* IrCoNi2Si4 [Pm], -1.5% biaxial strain in the (001) plane: MACE-MPA-0 (machine-learned potential) energy relative to the unstrained cell 5.069 meV/atom, mean in-plane stress, positive in tension -4.370 GPa
* Ce<sub>3</sub>TaO<sub>6</sub>Cl<sub>3</sub> [P6<sub>3</sub>/m], +1.6% isotropic strain within the (0001) plane: PET-OMat-S (machine-learned potential) energy relative to the unstrained cell 3.538 meV/atom, mean in-plane stress, positive in tension 1.976 GPa